- Cu [Fm-3m], Cl-S pair (Cl on Cu's site and S on Cu's site), 108-site supercell: DFT (r2SCAN) (remark: the two sharing one site, which wasn't tried, may be lower) Cl-S distance (in the most stable configuration found) 3.03 Å